formula, space group, theory, lowest ω_opt(Γ) (< 0 if imaginary) [cm-1]
NbTaMo₂, #225, GGA-PBEsol, 189.1